First-principles data

Pt4PdZn5 (space group P4/mmm) by MACE-MPA-0 (machine-learned potential) => atomic volume 14.6 Å³ per atom
As2Se3 (space group P-3m1), two-dimensional crystal, 3L by HSE06+D3 => energy of cleavage 0.25 J/m²
IrCo2Ni2Al5 (space group P4mm), (110) surface, 4.1 Å film by optB86b-vdW+SOC (remark: doubtful: it includes the strain energy of another functional's geometry) => γ_surf 2.23 J/m²
SrMgAu5 (space group I-4m2), (100) surface, 10.7 Å film by r2SCAN+SOC => electron work function 4.41 eV